Computed values

| compound | space group | case | theory | remark | result |
|---|---|---|---|---|---|
| bare cubic TaN(100), distorted | - | Cl atom (bonded to Zr, and to Ta of the surface; one of 4 alike) of intact adsorbed ZrCl4, coverage 0.65 per nm² | RPBE ΔSCF on r²SCAN+rVV10 geometries | not checked against measurements; the thin slab distorts; the surface is metastable, as it has a lower form; the slab is probably too thin, so it may be 0.4 eV off | BE(Cl 2p3/2) + Φ(adsorbate-free surface) − BE(Cl 2p3/2, Cl bonded to Zr in ZrCl4 gas) -3.08 eV |
| Al3Ti | I4/mmm | isolated [100] nanowire with a diameter of 1.29 nm, made, D022, Al24Ti8 per repeat unit, i.e. 32 atoms | RPBE on rescaled r²SCAN geometries | - | max. site magnetic moment 1.27 μB; min. on-site moment μ_min (negative if antiparallel to μ_max) -0.11 μB; sum of local magnetic moments per 32-atom cell 2.80 μB |
| reaction Al(CH3)3* → Al(CH3)2* + CH3* on Al/Sc-terminated Al3Sc(111) precovered with 2.5 (MeCp) per nm² | - | cell cross-section 2.03 nm^2 | optB88-vdW//rev-vdW-DF2 | the same calculation in rev-vdW-DF2 missed its lab check on clean surfaces' barriers; the surface itself rearranges; the layer rearranges into a higher form than its reference, and a lower one may exist; may include a further rebuilding of the surface | activation energy from the adsorbed reactant 0.56 eV; reverse activation barrier from the separately adsorbed products 0.51 eV |
| amorphous In-Ga oxide (In:Ga = 1:1) | - | O atom (bonded to 1 In and 2 Ga; 2.99 Å from the defect) at an O vacancy (charge 0; the missing O was bonded to 3 Ga; nearest metals Ga at 1.4 Å, Ga at 1.9 Å, Ga at 2.3 Å, In at 3.4 Å and Ga at 3.7 Å) | HSE06 on r²SCAN geometries | such values missed their lab check; a learned potential made the glass | C_Q (e²qQ/h) of ¹⁷O 5.17 MHz |
| protolytic elimination of CH3OH from Si(OCH3)2(OH)2 + H2O to form Si(OCH3)(OH)3 in the gas phase | - | - | transition-state theory with Eckart tunneling on PW6B95-D3(BJ)//ωB97X-D3(BJ) | the same calculation in ωB97M-V missed its lab check on rates | log10 k at 100 °C (high-pressure limit, k in cm³ molecule⁻¹ s⁻¹) -26.2; log10 k at 200 °C (high-pressure limit, k in cm³ molecule⁻¹ s⁻¹) -23.8; log10 k at 300 °C (high-pressure limit, k in cm³ molecule⁻¹ s⁻¹) -22.2; log10 k at 400 °C (high-pressure limit, k in cm³ molecule⁻¹ s⁻¹) -21.1 |
| GaN | - | (S_N–V_Ga) defect complex, minimum-energy configuration at every charge state | DD-r²SCAN | the spin is unsure; not checked against measurements | relaxation volume for q = +1, EF at the VBM 10.3 Å^3; relaxation volume for q = +1, EF at the CBM 16.4 Å^3; formation energy shift per percent of tensile biaxial (001) strain, q = +1, at EF = EV -299 meV/%; strain derivative of the defect formation energy under uniaxial tension along [100], charge state +1, Fermi level at the VBM -101 meV/% |
| GaAlAs2 (P-4m2) doped with carbon to 6.8×10²⁰ cm⁻³ (3.12% of the arsenic sites) | - | ordered alloy, periodically repeated neutral dopants, lattice constants fixed at the undoped r2SCAN values, no SOC | HSE06 on r²SCAN geometries | this method missed its lab check | shift of the absorption onset to higher energy on adding as many holes to the rigid bands of the undoped host 0.254 eV; Drude effective mass for an equal density of holes in the rigid bands of the undoped host 0.470 m₀; rigid-band unscreened plasma energy of the pristine host at equal hole density 1.42 eV |
| GaN, layered hexagonal, buckling suppressed by constraint, cation-site dopants Zn (16.7%) and Zr (16.7%) | - | Ga32Zn8Zr8N48 SQS supercell, one configuration, coherent with wurtzite (0001) at -2% biaxial strain | r²SCAN+rVV10 | - | CN_eff(N) 3.1; average bond distance of N to its bonded neighbors 1.872 angstrom |
| (-111)-oriented monoclinic ZrO2 after surface hydroxylation (4.5 × 10¹⁴ OH/cm² in bridging sites) | - | surface Zr atom (bonded to 6 O, and to Br of the adsorbate; 1.5 Å below the adsorbate-free surface's top heavy atom; one of 2 alike) beside the adsorbed product of the step O-H* + ZrBr4 → O-ZrBr3* + HBr, coverage = 0.75/nm2 | r²SCAN ΔSCF on r²SCAN+rVV10 geometries | its lab check passed, but had no case like this; the product may have lower forms; less sure for a transition metal in a compound | Zr 3d5/2 BE shift from the substrate signal -0.19 eV; Zr 3d5/2 core-level shift excluding final-state screening, relative to the same line of the substrate -0.19 eV; ΔBE_final(Zr 3d5/2) vs. substrate peak 0.00 eV |
| HfO2 | Pca21 | Y_Hf, charge +1, spin 1, about C1 symmetry, nucleus: O with 3 Hf at 2.13 to 2.27 Å and 1 O at 2.33 Å, with the most spin | DD-PBE0 on HSE06 geometries | a lower, rearranged state exists; the defect's images may have set the spin's place; the electron may be partly the host's own | a_iso(¹⁷O) -25.2 MHz; ¹⁷O anisotropic HFCC A_aniso (A∥ = A_iso + 2A_aniso) -44.2 MHz; ¹⁷O quadrupole coupling constant -8.54 MHz; atomic spin population (Voronoi partitioning) 0.566 electrons |
| Cu | Fm-3m | free-standing 1.14 nm thick (110) film, 9 atomic layers, with 5.5 O atoms/nm² adsorbed in an ordered layer on the top face, 300 K, current along [1-10] | DFT-r2SCAN | not checked against measurements | ballistic conductance per unit width 9.68 G₀/nm; Sharvin conductance per unit area 0.659 ×10¹⁵ S/m²; ballistic conductance per unit area normalised by its bulk value 0.561; σ/σ_bulk (same constant τ) 0.387; ballistic conductance normalized to the clean-film value in the same crystallographic direction 0.563 |
| anatase TiO2 | I41/amd | Mg on Ti's site next to interstitial H, charge 0, spin 1/2, about Cs symmetry | r²SCAN on HSE06 geometries | this charge is never the stable one | total net spin on hydrogen atoms 0.00 electrons; total net spin on magnesium atoms 0.00 electrons; total net spin on oxygen atoms 1.06 electrons; total net spin on titanium atoms -0.06 electrons |
| *CH3OH → *CH2OH + *H on Mo(110) predosed with oxygen to 10.7 atoms nm⁻² | - | cell cross-section 1.12 nm^2 | harmonic transition-state theory on RPBE//rev-vdW-DF2 | the layer has a lower arrangement that the search missed; any barrier to entering the layer is left out | log10 γ (reaction probability per gas-phase collision with the surface, no blocking by the layer, 300 °C) -13.6 |
| diamond cubic Si | Fd-3m | Ge on Si's site next to interstitial Cl, net spin 0 μB at charge +1 and 1 μB at charge 0 | DFT-HSE06 | the pair isn't bound at some charges; depends on the cell's size; such energies were too low in their lab check | vertical photoionization energy for electron emission from charge state 0 0.15 eV; vertical emission energy for radiative hole capture at charge state 0 0.99 eV; optical ionization energy (vertical) for hole detrapping from charge +1 1.11 eV |
| NH2/NH-terminated β-Si3N4(0001) (6.0 and 6.0 nm⁻², respectively) | - | reaction N-Si(NCO)3* + NH3 → N-Si(NCO)2(NH2)* + HNCO (co-reactant's ligand exchange; following N-H* + Si(NCO)4 → N-Si(NCO)3* + HNCO; the grafted Si is bonded to one NH of the surface), slab area 1.50 nm² per cell | HSE06-D3(BJ)//r²SCAN+rVV10 | r2SCAN+rVV10 missed its lab check on barriers; a higher saddle may lie on the way; other bonds change too | overall Ea (max. rise from any state to a later state, incl. desorption) 0.75 eV |
| OCH3-terminated α-cristobalite SiO2(101) (4.9 OCH3/nm²) | - | C atom (in C2H6N; bonded to 3 H and N; one of 2 alike) of reacted SiMe3(NMe2) (split into C3H9Si (on O) and C3H9N (with CH3 from the slab, with no bond to the surface)), coverage = 0.61/nm2 | PBEsol ΔSCF on r²SCAN+rVV10 geometries | not checked against measurements; other products may be lower | C 1s BE shift referenced to C attached to 3 H and one N in TMSDMA vapor -1.03 eV |
| dissociation of adsorbed SiH4 into SiH3* and H* on Ir(211) bearing 1.6 hexafluoroacetylacetonate per nm² | - | 1.82 nm² cell, hfac: hexafluoroacetylacetonate | r²SCAN+rVV10//rev-vdW-DF2 | the same calculation in rev-vdW-DF2 missed its lab check on clean surfaces' barriers; the saddle is mainly another motion than the bond's breaking; a reactant or product has no intact minimum | apparent activation energy relative to the gas-phase reactant -0.19 eV |
| initially bare ZrN(100), after adsorbing 7.2 S per nm² | - | 0.84 nm² cell | r²SCAN+rVV10 | a rebuilt layer, which a real surface needn't reach; the slab may be too thin | number of broken back bonds per cell 12 |
| protolytic elimination of HCl from SiHCl3 + CH3SH to form SiHCl2SCH3 in the gas phase | - | - | CCSD(T)//ωB97X-D3(BJ) | - | ΔH_rxn at 298 K 27.9 kJ/mol |
| the gas-phase ion-pair formation e⁻ + GeEtCl3 → GeCl3⁻ + C2H5⁺ + e⁻ | - | - | CCSD(T)//ωB97X-D3(BJ) | not checked against measurements | Eth (thermochemical, 0 K) 7.60 eV |
| amorphous La2Si2O7 | - | reaction Si-O + HBr → Si-Br + H-O of one molecule with one Si-O bond, at one 1.66 Å bond picked as typical, with the attacked Si bonded to 4 O, and the leaving O to 2 Si at an angle of 118° to the bond, in the product | r²SCAN+rVV10 | a learned potential made the glass; other bonds change too | partial charge of the attacked silicon from Bader analysis 3.09 e; QTAIM charge of the leaving O atom -1.49 e; Bader charge of the bromine from the molecule -0.71 e; net Bader charge on the transferring H 0.67 e |
| product complex for the gas-phase protonolysis reaction PtF5I + HI → PtF4I2 + HF | - | total spin 1 | ωB97M-V//ωB97X-D3(BJ) | not checked against measurements; strong spin-orbit coupling is left out | enthalpy change from the free reactants at 298 K -234.9 kJ/mol |
| Al(acac)(CH3) adsorbed on Ni2Al3(10-11) with Al termination | - | acac: acetylacetonate | optB88-vdW//rev-vdW-DF2 | the same calculation in rev-vdW-DF2 missed its lab check | formation energy referenced to solid Al and gas-phase CH4, H2O and H2 1.34 eV |
| adsorbate-free Ru(0001) | - | O atom (bonded to C and Ru; O-C 1.27 Å, O-Ru 2.05 Å) of intact adsorbed Ru(acac)3, coverage = 0.63/nm2 | r²SCAN on r²SCAN+rVV10 geometries | partly dissociated, with a bond stretched by over 18% | net Bader charge of the oxygen atom in the ground state -1.11 e |